the study of adsorption in BEEF-vdW (on RPBE's structures) predicts that the (01-12) surface of Sc5Zr3N8 (space group R-3m) has a spread of the adsorption energy of O over BEEF-vdW's ensemble of 0.45 eV.

DFT-r2SCAN predicts that the (011) surface of Rh2InTe (space group P21/c) has a surface energy of 1.01 J/m2.

DFT-r2SCAN gives Zn4Ir2Li (space group I4/mmm, #139) a volume of 14.8 Å³/atom.

DFT (LDA) gives Fe2Hf3Si3 (space group Cmcm, #63) a density of 10.47 g/cm³, an energy above competing phases of 24 meV/atom and a states at Fermi level of 0.76 per eV per atom.

r²SCAN+rVV10 predicts that a (1 1 -1)-oriented Ba2GeAs2 surface (space group P2_1/c, #14) (remark: about 0.4 eV more on a face of like energy) has a semilocal electron affinity of 2.42 eV and a semilocal ionisation energy of 3.09 eV.

B3LYP gives scheelite-type VYO4 a formation energy of -3.30 eV/atom.

r²SCAN+rVV10 gives HgAg2GeTe4 (space group I-42m, #121) a formation energy of -0.08 eV/atom.

DFT-PBEsol gives ZnCdTe2 (space group I-42d, #122) (compare: elements) a band gap in PBEsol of 0.90 eV.

r²SCAN, for its lowest face gives GaZn2Ta (space group P4/mmm, #123) a surface energy of 1.65 J/m² and a work function of 4.71 eV.

DFT-r2SCAN gives PbGa5Ba5 (space group P-6m2, #187) a net magnetic moment of 0.00 μB/atom.

the Wannier-Mott model (on r²SCAN's masses and permittivity) gives ZrMgN2 (space group I4_1/amd, #141) (remark: by the Wannier-Mott model) a calculated binding energy of the exciton that the optical gap counts of 0.04 eV.

DFT-r2SCAN predicts that Hf4ScN6 (space group C2/m, #12) has a formation energy of -1.94 eV/atom.

DFT-r2SCAN predicts that a (11-20)-oriented Hg3Th surface (space group P6_3/mmc, #194) has a work function of 4.03 eV.

r²SCAN+rVV10 gives Gd2PI2 (space group P-3m1) (orbitals: Gd I P) a share of Gd s in the states at a free layer's Fermi level of 0.00 %, a share of Gd d in the states at a free layer's Fermi level of 76 %, a share of Gd f in the states at a free layer's Fermi level of 9 %, a share of I s in the states at a free layer's Fermi level of 0.00 %, a share of I p in the states at a free layer's Fermi level of 7 % and a share of P s in the states at a free layer's Fermi level of 0.00 %.

DFT-r2SCAN gives Na2Pd3Tl (space group R-3m) a formation energy of -0.27 eV/atom.

DFT-r2SCAN predicts that a (1 1 0)-oriented Cu2SiSe3 surface (space group Cc, #9) has a surface energy of 0.36 J/m2.

the study of adsorption in HSE06+D4 (starting from r²SCAN's structures) gives the (10-10) surface of Mg3Au (space group P-3c1) an adsorption energy of H by HSE06+D4 of -0.40 eV, an adsorption energy of CO by HSE06+D4 of -0.37 eV and an adsorption energy of H less that of CO by HSE06+D4 of -0.02 eV.

r²SCANh gives chalcopyrite InCuS2 a net magnetic moment of 0.00 μB/atom.

DFT-r2SCAN gives a (2 0 1)-oriented ZnCu4Ni3 surface (space group P4/mmm, #123) (spin polarisation off) a surface energy of 1.75 J/m2.

DFT-r2SCAN predicts that a (0 0 1)-oriented Ta2ZrN surface (space group P4/nmm, #129) has an adsorption energy of H by r2SCAN of 0.19 eV, an adsorption energy of OH by r2SCAN of -1.245 eV and an adsorption energy of H less that of OH by r2SCAN of 1.43 eV.

DFT-PBEsol predicts that a (10-11)-oriented CrVGeC surface (space group P-3m1, #164) (spin polarisation off) has a surface energy of 2.02 J/m2.

r²SCAN+rVV10 gives Ru11AuO48 (space group P1, #1) a formation energy of -0.53 eV/atom.

DFT-r2SCAN predicts that Ru2Mg3O7 (space group Cmc2_1, #36) has a shear modulus of 74 GPa and a Young's modulus of 196 GPa.

DFT-r2SCAN predicts that a (1 1 1)-oriented SnVRh2 surface (space group I4/mmm, #139) has a work function of 4.21 eV.